{"formula": "reaction cyclo[CH(SiI2)CHCHCHCH]* → cyclo[CH(SiI)CHCHCHCH]* + I* on Si-terminated TiSi(210) (axes b < c < a)", "xc": "harmonic transition-state theory on rev-vdW-DF2", "remark": "this method missed its lab check on barriers", "log10 of the forward rate constant in s⁻¹ (200 °C)": 12.3, "log10 of the forward rate constant in s⁻¹ (300 °C)": 12.3, "log10 of the forward rate constant in s⁻¹ (400 °C)": 12.3, "log10 of the backward rate constant in s⁻¹ (300 °C, per site at unit coverages)": 11.8}
{"formula": "the reaction Ni(CH3NC(CH2)NCH3)(Me-amd)* → Ni(Me-amd)* + CH3NC(CH2)NCH3* on Si-terminated NiSi2(111)", "case": "Me-amd: N,N'-dimethylacetamidinate", "xc": "harmonic transition-state theory on optB88-vdW//rev-vdW-DF2", "remark": "the same calculation in rev-vdW-DF2 missed its lab check on barriers", "log10 of the forward rate constant in s⁻¹ (200 °C)": 10.1, "log10 of the forward rate constant in s⁻¹ (300 °C)": 10.5, "log10 of the forward rate constant in s⁻¹ (400 °C)": 10.7, "log10 of the backward rate constant in s⁻¹ (300 °C, per site at unit coverages)": 2.8}
{"formula": "SiI3OC(CH3)(CHC(CH3)(O))_ad → acac_ad + SiI3_ad on RuSi(110) (CsCl prototype, Ru/Si termination)", "case": "acac: acetylacetonate", "xc": "harmonic transition-state theory on r²SCAN+rVV10//rev-vdW-DF2", "remark": "the same calculation in rev-vdW-DF2 missed its lab check on barriers; a lower, chelated state may have been missed; it probably has a faster way to split; only an estimate, as no saddle converged", "log10 of the forward rate constant in s⁻¹ (200 °C)": 5.6, "log10 of the forward rate constant in s⁻¹ (300 °C)": 6.7, "log10 of the forward rate constant in s⁻¹ (400 °C)": 7.6}
{"formula": "reaction C2H4* → 2 CH2* on Mo/Si-terminated tetragonal MoSi2(110)", "xc": "harmonic transition-state theory on optB88-vdW//rev-vdW-DF2", "remark": "the same calculation in rev-vdW-DF2 missed its lab check on barriers", "log10 of the forward rate constant in s⁻¹ (200 °C)": -1.3, "log10 of the forward rate constant in s⁻¹ (300 °C)": 1.4, "log10 of the forward rate constant in s⁻¹ (400 °C)": 3.3, "log10 of the backward rate constant in s⁻¹ (300 °C, per site at unit coverages)": 0.7, "log10 of the reaction probability per collision from the gas (300 °C)": -6.1}
{"formula": "the reaction RuO(dmpd)* → Ru(dmpd)* + O* on Ru(10-15)", "case": "dmpd: 2,4-dimethylpentadienyl", "xc": "harmonic transition-state theory on optB88-vdW//rev-vdW-DF2", "remark": "the same calculation in rev-vdW-DF2 missed its lab check on barriers; the barrier may be too low, as DFT didn't follow the whole path", "log10 of the forward rate constant in s⁻¹ (200 °C)": 8.3, "log10 of the forward rate constant in s⁻¹ (300 °C)": 9.0, "log10 of the forward rate constant in s⁻¹ (400 °C)": 9.6, "log10 of the backward rate constant in s⁻¹ (300 °C, per site at unit coverages)": 4.2}
{"formula": "elementary step *HCO → *CO + *H on the Si/Ti-terminated (131) facet of TiSi2 (C54 structure, a < b < c)", "xc": "harmonic transition-state theory on rev-vdW-DF2", "remark": "this method missed its lab check on barriers", "log10 of the forward rate constant in s⁻¹ (200 °C)": 7.7, "log10 of the forward rate constant in s⁻¹ (300 °C)": 8.7, "log10 of the forward rate constant in s⁻¹ (400 °C)": 9.4, "log10 of the backward rate constant in s⁻¹ (300 °C, per site at unit coverages)": 9.8}
{"formula": "the reaction Ni(CH3CH(CH3)NCHCHNC(CH3)CH3)(iPr-dad)* → Ni(iPr-dad)* + CH3CH(CH3)NCHCHNC(CH3)CH3* on Ni/Si-terminated NiSi(111)", "case": "iPr-dad: 1,4-diisopropyl-1,4-diazabutadiene", "xc": "harmonic transition-state theory on rev-vdW-DF2", "remark": "this method missed its lab check on barriers; close to its periodic image, so may depend on the cell's size; the barrier may be far too high, as the path may not begin at the reactant's lowest pose; no saddle was found on the path", "log10 of the forward rate constant in s⁻¹ (200 °C)": 2.2, "log10 of the forward rate constant in s⁻¹ (300 °C)": 3.7, "log10 of the forward rate constant in s⁻¹ (400 °C)": 4.8}
{"formula": "reaction Mo(HN(CH3)2)(N(CH3)2)2N* → Mo(N(CH3)2)2N* + HN(CH3)2* on Mo/N-terminated β-Mo2N(001)", "xc": "harmonic transition-state theory on r²SCAN+rVV10//rev-vdW-DF2", "remark": "the same calculation in rev-vdW-DF2 missed its lab check on barriers; only an estimate, as no saddle converged", "log10 of the forward rate constant in s⁻¹ (200 °C)": 0.8, "log10 of the forward rate constant in s⁻¹ (300 °C)": 3.2, "log10 of the forward rate constant in s⁻¹ (400 °C)": 4.9, "log10 of the backward rate constant in s⁻¹ (300 °C, per site at unit coverages)": -0.6}
{"formula": "dissociation of adsorbed SiH2(CH3)2 into adsorbed SiH(CH3)2 and H on Cu(111)", "xc": "harmonic transition-state theory on r²SCAN+rVV10//rev-vdW-DF2", "remark": "the same calculation in rev-vdW-DF2 missed its lab check on barriers", "log10 of the forward rate constant in s⁻¹ (200 °C)": 12.8, "log10 of the forward rate constant in s⁻¹ (300 °C)": 12.8, "log10 of the forward rate constant in s⁻¹ (400 °C)": 12.8, "log10 of the backward rate constant in s⁻¹ (300 °C, per site at unit coverages)": 9.7, "log10 of the reaction probability per collision from the gas (300 °C)": 0.0}
{"formula": "reaction MoF6* + SiH3* → MoF5* + SiH3F* on the Si-terminated Mo3Si(110) surface", "xc": "harmonic transition-state theory on r²SCAN+rVV10//rev-vdW-DF2", "remark": "the same calculation in rev-vdW-DF2 missed its lab check on barriers; DFT didn't follow the whole path; further bonds break past the saddle", "log10 of the forward rate constant in s⁻¹ (200 °C, per site at unit coverages)": 5.0, "log10 of the forward rate constant in s⁻¹ (300 °C, per site at unit coverages)": 6.1, "log10 of the forward rate constant in s⁻¹ (400 °C, per site at unit coverages)": 6.9, "log10 of the backward rate constant in s⁻¹ (300 °C, per site at unit coverages)": -3.9}
{"formula": "CH3C(CH)CH* → CH3CCH* + CH* on Al/Rh-terminated RhAl(110)", "xc": "harmonic transition-state theory on rev-vdW-DF2", "remark": "this method missed its lab check on barriers; the saddle has no imaginary mode on a rigid slab; the barrier may be too low, as DFT didn't follow the whole path", "log10 of the forward rate constant in s⁻¹ (200 °C)": 0.9, "log10 of the forward rate constant in s⁻¹ (300 °C)": 3.1, "log10 of the forward rate constant in s⁻¹ (400 °C)": 4.6, "log10 of the backward rate constant in s⁻¹ (300 °C, per site at unit coverages)": 3.3}
{"formula": "surface decomposition of AlH2F* to AlHF* + H* on the Al termination of Al3Ti(110)", "xc": "harmonic transition-state theory on optB88-vdW//rev-vdW-DF2", "remark": "the same calculation in rev-vdW-DF2 missed its lab check on barriers", "log10 of the forward rate constant in s⁻¹ (200 °C)": 9.5, "log10 of the forward rate constant in s⁻¹ (300 °C)": 10.2, "log10 of the forward rate constant in s⁻¹ (400 °C)": 10.7, "log10 of the backward rate constant in s⁻¹ (300 °C, per site at unit coverages)": 10.5, "log10 of the reaction probability per collision from the gas (300 °C)": 0.0}
{"formula": "reaction Al(CH3CH(CH2)CH3)3* → Al(CH3CH(CH2)CH3)2* + CH3CH(CH2)CH3* on Al-terminated RuAl(100)", "xc": "harmonic transition-state theory on r²SCAN+rVV10//rev-vdW-DF2", "remark": "the same calculation in rev-vdW-DF2 missed its lab check on barriers", "log10 of the forward rate constant in s⁻¹ (200 °C)": 4.7, "log10 of the forward rate constant in s⁻¹ (300 °C)": 6.3, "log10 of the forward rate constant in s⁻¹ (400 °C)": 7.4, "log10 of the backward rate constant in s⁻¹ (300 °C, per site at unit coverages)": 5.8, "log10 of the reaction probability per collision from the gas (300 °C)": 0.0}
{"formula": "MoCl4* → MoCl3* + Cl* on Mo(110) already carrying 7.1 × 10¹⁴ NH/cm²", "case": "1.12 nm² cell", "xc": "harmonic transition-state theory on optB88-vdW//rev-vdW-DF2", "remark": "the same calculation in rev-vdW-DF2 missed its lab check on clean surfaces' barriers; the layer rearranges into a higher form than its reference, and a lower one may exist; it may split as it lands; the layer has a lower arrangement that the search missed; the barrier may be far too high, as the path may not begin at the reactant's lowest pose; the search may have missed a lower arrangement of the layer; may be too fast, as any rise to the separated fragments isn't counted", "log10 of the forward rate constant in s⁻¹ (200 °C)": 7.8, "log10 of the forward rate constant in s⁻¹ (300 °C)": 8.6, "log10 of the forward rate constant in s⁻¹ (400 °C)": 9.3}
{"formula": "the reaction (Cp)* + O* → cyclo[CCHCHCHCH]* + OH* on Co(0001)", "xc": "harmonic transition-state theory on optB88-vdW//rev-vdW-DF2", "remark": "the same calculation in rev-vdW-DF2 missed its lab check on barriers", "log10 of the forward rate constant in s⁻¹ (200 °C, per site at unit coverages)": -1.1, "log10 of the forward rate constant in s⁻¹ (300 °C, per site at unit coverages)": 1.4, "log10 of the forward rate constant in s⁻¹ (400 °C, per site at unit coverages)": 3.2, "log10 of the backward rate constant in s⁻¹ (300 °C, per site at unit coverages)": 9.1}
{"formula": "reaction Ir(EtCp)* + H* → Ir* + EtCpH* on Ir(111)", "case": "EtCpH: 1-ethylcyclopentadiene", "xc": "harmonic transition-state theory on r²SCAN+rVV10//rev-vdW-DF2", "remark": "the same calculation in rev-vdW-DF2 missed its lab check on barriers; the path may rise further; only an estimate, as no saddle converged", "log10 of the forward rate constant in s⁻¹ (200 °C, per site at unit coverages)": -10.6, "log10 of the forward rate constant in s⁻¹ (300 °C, per site at unit coverages)": -7.0, "log10 of the forward rate constant in s⁻¹ (400 °C, per site at unit coverages)": -4.5, "log10 of the backward rate constant in s⁻¹ (300 °C, per site at unit coverages)": 5.7}
{"formula": "elementary step C2H5* → C2H4* + H* on NiAl(110) (Al/Ni termination, CN precoverage 4.3 nm⁻²)", "case": "0.94 nm² cell", "xc": "harmonic transition-state theory on rev-vdW-DF2", "remark": "this method missed its lab check on clean surfaces' barriers; the search may have missed a lower arrangement of the layer", "log10 of the forward rate constant in s⁻¹ (200 °C)": 5.5, "log10 of the forward rate constant in s⁻¹ (300 °C)": 6.8, "log10 of the forward rate constant in s⁻¹ (400 °C)": 7.6, "log10 of the backward rate constant in s⁻¹ (300 °C, per site at unit coverages)": 7.6}
{"formula": "reaction Rh(cod)(Cp)* → Rh(cyclo[CCHCHCHCH])(cod)* + H* on Rh(111)", "case": "cod: 1,5-cyclooctadiene", "xc": "harmonic transition-state theory on RPBE//rev-vdW-DF2", "remark": "the reactant is unbound in this method, so this means little", "log10 of the forward rate constant in s⁻¹ (200 °C)": 7.2, "log10 of the forward rate constant in s⁻¹ (300 °C)": 8.2, "log10 of the forward rate constant in s⁻¹ (400 °C)": 8.9}
{"formula": "the reaction CHOH* → HCO* + H* on Si-terminated CoSi2(111)", "xc": "harmonic transition-state theory on r²SCAN+rVV10//rev-vdW-DF2", "remark": "the same calculation in rev-vdW-DF2 missed its lab check on barriers", "log10 of the forward rate constant in s⁻¹ (200 °C)": 7.0, "log10 of the forward rate constant in s⁻¹ (300 °C)": 8.1, "log10 of the forward rate constant in s⁻¹ (400 °C)": 8.9, "log10 of the backward rate constant in s⁻¹ (300 °C, per site at unit coverages)": 2.3}
{"formula": "the reaction Ta(CH3)3Cl2* → Ta(CH3)2Cl2* + CH3* on Si-terminated TaSi2(10-12)", "xc": "harmonic transition-state theory on r²SCAN+rVV10//rev-vdW-DF2", "remark": "the same calculation in rev-vdW-DF2 missed its lab check on barriers", "log10 of the forward rate constant in s⁻¹ (200 °C)": 10.0, "log10 of the forward rate constant in s⁻¹ (300 °C)": 10.6, "log10 of the forward rate constant in s⁻¹ (400 °C)": 11.0, "log10 of the reaction probability per collision from the gas (300 °C)": -0.7}
{"formula": "reaction AlH(Cp)* → AlH* + (Cp)* on Al-terminated γ-TiAl(110)", "xc": "harmonic transition-state theory on r²SCAN+rVV10//rev-vdW-DF2", "remark": "the same calculation in rev-vdW-DF2 missed its lab check on barriers; the slab's lower magnetic state isn't used", "log10 of the forward rate constant in s⁻¹ (200 °C)": 6.6, "log10 of the forward rate constant in s⁻¹ (300 °C)": 7.6, "log10 of the forward rate constant in s⁻¹ (400 °C)": 8.4, "log10 of the backward rate constant in s⁻¹ (300 °C, per site at unit coverages)": 9.6}
{"formula": "surface decomposition of SiCl2OCH3* to SiClOCH3* + Cl* on the Si termination of NbSi2(10-12)", "xc": "harmonic transition-state theory on optB88-vdW//rev-vdW-DF2", "remark": "the same calculation in rev-vdW-DF2 missed its lab check on barriers; the surface itself rearranges", "log10 of the forward rate constant in s⁻¹ (200 °C)": 7.7, "log10 of the forward rate constant in s⁻¹ (300 °C)": 8.4, "log10 of the forward rate constant in s⁻¹ (400 °C)": 8.9, "log10 of the backward rate constant in s⁻¹ (300 °C, per site at unit coverages)": 8.0}
{"formula": "SiFI* dissociation to SiI* + F* on Si-terminated IrSi(011) (cell axes ordered b < a < c)", "xc": "harmonic transition-state theory on RPBE//rev-vdW-DF2", "log10 of the forward rate constant in s⁻¹ (200 °C)": 7.4, "log10 of the forward rate constant in s⁻¹ (300 °C)": 8.3, "log10 of the forward rate constant in s⁻¹ (400 °C)": 8.9}
{"formula": "CH3NH2* → CH3NH* + H* on Si-terminated HfSi(210) (b < c < a)", "xc": "harmonic transition-state theory on optB88-vdW//rev-vdW-DF2", "remark": "the same calculation in rev-vdW-DF2 missed its lab check on barriers", "log10 of the forward rate constant in s⁻¹ (200 °C)": 2.5, "log10 of the forward rate constant in s⁻¹ (300 °C)": 4.3, "log10 of the forward rate constant in s⁻¹ (400 °C)": 5.6, "log10 of the backward rate constant in s⁻¹ (300 °C, per site at unit coverages)": 7.2, "log10 of the reaction probability per collision from the gas (300 °C)": -0.1}
{"formula": "splitting of molecularly adsorbed O2 into 2 O adatoms on Al/Co-terminated CoAl(110)", "xc": "harmonic transition-state theory on RPBE//rev-vdW-DF2", "remark": "it probably has a faster way to split", "log10 of the forward rate constant in s⁻¹ (200 °C)": 12.8, "log10 of the forward rate constant in s⁻¹ (300 °C)": 12.9, "log10 of the forward rate constant in s⁻¹ (400 °C)": 12.9, "log10 of the backward rate constant in s⁻¹ (300 °C, per site at unit coverages)": -20.9, "log10 of the reaction probability per collision from the gas (300 °C)": 0.0}
{"formula": "decomposition of adsorbed SiHOCH(CH2N(CH3)2)(CH3) to adsorbed dmap and SiH on Ni-terminated δ-phase Ni2Si(100) (lattice parameters b < a < c)", "case": "dmap: 1-dimethylamino-2-propoxide", "xc": "harmonic transition-state theory on rev-vdW-DF2", "remark": "this method missed its lab check on barriers", "log10 of the forward rate constant in s⁻¹ (200 °C)": 3.0, "log10 of the forward rate constant in s⁻¹ (300 °C)": 4.7, "log10 of the forward rate constant in s⁻¹ (400 °C)": 5.8, "log10 of the backward rate constant in s⁻¹ (300 °C, per site at unit coverages)": 6.2}
{"formula": "reaction Pt(MeCp)* + H* → Pt* + MeCpH* on Pt(111)", "case": "MeCpH: 1-methylcyclopentadiene", "xc": "harmonic transition-state theory on r²SCAN+rVV10//rev-vdW-DF2", "remark": "the same calculation in rev-vdW-DF2 missed its lab check on barriers", "log10 of the forward rate constant in s⁻¹ (200 °C, per site at unit coverages)": -0.8, "log10 of the forward rate constant in s⁻¹ (300 °C, per site at unit coverages)": 1.2, "log10 of the forward rate constant in s⁻¹ (400 °C, per site at unit coverages)": 2.7, "log10 of the backward rate constant in s⁻¹ (300 °C, per site at unit coverages)": 5.9}
{"formula": "Sc(CH3)I2* → ScI2* + CH3* on Al/Sc-terminated Al3Sc(111)", "xc": "harmonic transition-state theory on rev-vdW-DF2", "remark": "this method missed its lab check on barriers", "log10 of the forward rate constant in s⁻¹ (200 °C)": 6.6, "log10 of the forward rate constant in s⁻¹ (300 °C)": 7.7, "log10 of the forward rate constant in s⁻¹ (400 °C)": 8.5, "log10 of the backward rate constant in s⁻¹ (300 °C, per site at unit coverages)": 9.8}
{"formula": "F–H bond scission of HF* to F* + H* over the Si/Ti termination of Ti5Si3(0001)", "xc": "harmonic transition-state theory on r²SCAN+rVV10//rev-vdW-DF2", "remark": "the same calculation in rev-vdW-DF2 missed its lab check on barriers; run without spin, with rev-vdW-DF2's change with spin added; the program warned about an electronic state", "log10 of the forward rate constant in s⁻¹ (200 °C)": 13.0, "log10 of the forward rate constant in s⁻¹ (300 °C)": 13.1, "log10 of the forward rate constant in s⁻¹ (400 °C)": 13.0, "log10 of the backward rate constant in s⁻¹ (300 °C, per site at unit coverages)": -17.7, "log10 of the reaction probability per collision from the gas (300 °C)": 0.0}
{"formula": "reaction chain-C6* → CCCCC* + C* on Al-terminated θ-CuAl2(001)", "case": "chain-C6: a chain of bare carbon atoms", "xc": "harmonic transition-state theory on optB88-vdW//rev-vdW-DF2", "remark": "the same calculation in rev-vdW-DF2 missed its lab check on barriers; the surface itself rearranges", "log10 of the forward rate constant in s⁻¹ (200 °C)": -1.3, "log10 of the forward rate constant in s⁻¹ (300 °C)": 1.2, "log10 of the forward rate constant in s⁻¹ (400 °C)": 2.9, "log10 of the backward rate constant in s⁻¹ (300 °C, per site at unit coverages)": 0.5}
{"formula": "reaction SiCl2I2* → SiCl2I* + I* on Si-terminated ZrSi2(021) (axes c < a < b)", "xc": "harmonic transition-state theory on RPBE//rev-vdW-DF2", "remark": "the saddle is mainly another motion than the bond's breaking; the reactant is unbound in this method, so this means little", "log10 of the forward rate constant in s⁻¹ (200 °C)": 13.0, "log10 of the forward rate constant in s⁻¹ (300 °C)": 13.1, "log10 of the forward rate constant in s⁻¹ (400 °C)": 13.1}
{"formula": "the reaction Ti(N(CH3)2)(NH2)(Cp)* → Ti(N(CH3)2)(Cp)* + NH2* on N/Ti-terminated TiN(100)", "xc": "harmonic transition-state theory on optB88-vdW//rev-vdW-DF2", "remark": "the same calculation in rev-vdW-DF2 missed its lab check on barriers", "log10 of the forward rate constant in s⁻¹ (200 °C)": -1.4, "log10 of the forward rate constant in s⁻¹ (300 °C)": 1.1, "log10 of the forward rate constant in s⁻¹ (400 °C)": 2.9, "log10 of the backward rate constant in s⁻¹ (300 °C, per site at unit coverages)": 9.1}